RPBE//rev-vdW-DF2 predicts that the reaction Mo((CH3)3CN)2Cl2* → Mo(CH3C(CH2)(CH3)N)((CH3)3CN)Cl2* + H* on Mo(110) precovered with 6.8 N per nm² (supercell area of 1.75 nm²) (remark: the surface itself rearranges; the layer rearranges into a higher form than its reference, and a lower one may exist) has an activation energy of the reverse reaction from the separately adsorbed products of 1.15 eV and an ETS − E(gas-phase reactant) of 1.34 eV.